Computed values

Calculations on an H atom (of a hydroxyl; nearest O at 1.001 and 1.71 Å; its O has Zn at 2.00 Å (which has 5 O), Zn at 2.05 Å (4 O), In at 2.21 Å (5 O)) at interstitial H (charge +1; as a hydroxyl; nearest metals Zn at 2.4 Å, Zn at 2.4 Å, In at 2.5 Å, Ga at 2.6 Å and Ga at 2.9 Å) in a-InGaZnO<sub>4</sub> (cooling rate 3 K/ps) with LAK on r²SCAN geometries (remark: such values missed their lab check, which had only other elements; a learned potential made the glass; includes a lasting rearrangement of the glass) yield a C_Q (e²qQ/h) of ²H of 0.187 MHz and an asymmetry η<sub>Q</sub> of the quadrupole coupling tensor of 0.08.